Calculated properties

HSE gives BaSr₂Y₃Ag₃In₃ (Imm2) a DOS near EF (about ±0.4 eV) of 0.535 states/eV per atom. BEEF-vdW predicts that a rhodium-for-nickel substitution (Rh_Ni) in Cu3Au-type PtNi₃ (1 in 24) has a DOS near EF (about ±0.4 eV) of 1.450 states/eV per atom, a DOS spin polarization near EF of -53.94 %, a net spin magnetization integrated over the cell of 19.76 μB and a largest atomic spin magnetic moment of 0.778 μB. GAM predicts that a phosphorus-for-sulfur substitution (P_S) (site 5 of 6) in SnNbVS₆ (P3m1) (16.7% P) has a DOS near EF (about ±0.4 eV) of 0.387 states/eV per atom, a DOS spin polarization near EF of 60.36 %, a net spin magnetization integrated over the cell of 1.027 μB and a largest atomic spin magnetic moment of 1.465 μB. GGA-PBEsol predicts that a neutral gallium monovacancy (V_Ga) in Ir₇Ga (Fm3̄m) (32-atom cell) (remark: doubtful) has a DOS near EF (about ±0.4 eV) of 0.842 states/eV per atom. GGA-PBEsol gives Ru₂PtNiAl₄ (Pmm2) a DOS near EF (about ±0.4 eV) of 0.295 states/eV per atom. GGA-PBEsol predicts that a beryllium-for-aluminum substitution (Be_Al) in Nb₂AlC MAX phase (1 in 8) has a DOS near EF (about ±0.4 eV) of 0.368 states/eV per atom. r²SCAN predicts that a silver-for-nickel substitution (Ag_Ni) (site 1 of 2) in Co₃Pd₅Ni₂ (P3m1) (25% Ag) has a DOS near EF (about ±0.4 eV) of 1.023 states/eV per atom, a DOS spin polarization near EF of -60.67 %, a net spin magnetization integrated over the cell of 16.86 μB and a largest atomic spin magnetic moment of 2.184 μB. rev-vdW-DF2 predicts that Sr₂AgSn₅ (I4mm) has a DOS near EF (about ±0.4 eV) of 0.410 states/eV per atom. r²SCAN predicts that Ba₂AgGa₄Ge₃ (C222) has a DOS near EF (about ±0.4 eV) of 0.325 states/eV per atom. r²SCAN gives Al₄Se₃S₂ (C2/m) a DOS near EF (about ±0.4 eV) of 0.209 states/eV per atom. r²SCAN predicts that a strontium-for-iridium substitution (Sr_Ir) in iridium dioxide (IrO₂) (P4₂/mnm) (1 in 8) has a DOS near EF (about ±0.4 eV) of 0.546 states/eV per atom. GGA-PBEsol predicts that RuIrO₄ (I4₁md) has a DOS near EF (about ±0.4 eV) of 0.483 states/eV per atom. r2SCAN+D3(BJ)-ATM predicts that Ba2Sr2Ca3 (R-3m) has a DOS near EF (about ±0.4 eV) of 1.377 states/eV per atom. rVV10 gives Sn substituting for Ta in 1T-TaS2 (P-3m1) (1 in 18) (remark: doubtful: the cells may differ in a second way, such as a distortion that only some of them made, so their differences needn't come from the stated change) a DOS near EF (about ±0.4 eV) of 0.456 states/eV per atom. LDA predicts that YPd₂Zn₄ (P4₂/mnm) has a DOS near EF (about ±0.4 eV) of 0.375 states/eV per atom. r2SCAN+SOC predicts that Nb6WRh (I4/mmm) has a DOS near EF (about ±0.4 eV) of 0.742 states/eV per atom. AM05 predicts that a platinum-for-vanadium substitution (Pt_V) in C15 TaV₂ (1 in 16) has a DOS near EF (about ±0.4 eV) of 0.799 states/eV per atom. HSE predicts that a molybdenum-for-manganese substitution (Mo_Mn) in Mn₂Ni₅Si (Pbam) (1 in 8) has a DOS near EF (about ±0.4 eV) of 0.232 states/eV per atom, a DOS spin polarization near EF of 16.12 %, a net spin magnetization integrated over the cell of 42.16 μB and a largest atomic spin magnetic moment of 4.018 μB. r²SCAN predicts that a neutral native sulfur interstitial (Sᵢ) in Ni₆AgS₈ (R3̄) (30-atom cell) has a DOS near EF (about ±0.4 eV) of 0.517 states/eV per atom. GGA-PBEsol predicts that a scandium-for-zirconium substitution (Sc_Zr) in ZrRhGa (P6̄2m) (16.7% Sc) (remark: doubtful: the cell's symmetry or starting geometry may have kept it from a lower structure) has a DOS near EF (about ±0.4 eV) of 0.623 states/eV per atom. r²SCAN predicts that a neutral rhodium monovacancy (V_Rh) (12-fold site) in Ce₄Rh₁₂Si (Im3̄m) (34-atom cell) has a DOS near EF (about ±0.4 eV) of 0.945 states/eV per atom. r2SCAN+D3(BJ) predicts that a molybdenum-for-vanadium substitution (Mo_V) (site 1 of 2) in Zr₃V₃C (Fd3̄m) (1 in 12) has a DOS near EF (about ±0.4 eV) of 1.097 states/eV per atom. HSE predicts that Zr₃PdNi₃As₄ (Pm) has a DOS near EF (about ±0.4 eV) of 0.189 states/eV per atom. TASK gives neutral carbon at an interstitial site (Cᵢ) in ZrNiSi (Imm2) (24-atom cell) a DOS near EF (about ±0.4 eV) of 0.469 states/eV per atom.